Computed values

Q: What does r2SCAN+rVV10 give for Bi3CaLi3Sr2 [P6_3/mcm]?
A: The calculated band gap is 0.9 eV.

Task: estimate the HSE06 result for N7NbSi4 [F-43m].
Answer: calculated band gap 2.4 eV

Q: What does HSE06 give for hexagonal Al2CaO4?
A: The calculated band gap is 6.0 eV.

Task: estimate the r²SCAN result for Fe3GeNb4 [Im-3m].
Answer: calculated band gap 0.0 eV

Task: estimate the r2SCAN+rVV10 result for Ga2HfS6Zn [C2/c].
Answer: calculated band gap 1.5 eV

Task: estimate the r²SCAN result for AlAs4Ca3La [P-6m2].
Answer: calculated band gap 0.0 eV

Q: What does HSE06 give for B5C36N5 [Cm]?
A: The calculated band gap is 0.0 eV.

Q: What does r²SCAN give for Zn2Fe6S11 [C2]?
A: The calculated band gap is 0.9 eV.

Task: estimate the r2SCAN+rVV10 result for MnCuZnP2 [Pmmn].
Answer: calculated band gap 0.0 eV

Q: What does r2SCANh give for Cs2BiCu3S4 [P213]?
A: The calculated band gap is 2.9 eV.

Task: estimate the DD-r2SCANH with spin-orbit coupling result for AlGeSiTe [P-3m1].
Answer: calculated band gap 1.3 eV

Q: What does r²SCAN give for KNbO6SrV [Fddd]?
A: The calculated band gap is 0.2 eV.